Simulation summary

## α-tungsten (310) surface
r²SCAN results
surface energy σ: 4.08 J m⁻²
experiment: W (Im-3m): mean surface energy 2.9 J/m² (crystal-vapour)

## BiSbTe (space group Pnma)
HSE06 results
calculated E$_{g}$^dir: 0.08 eV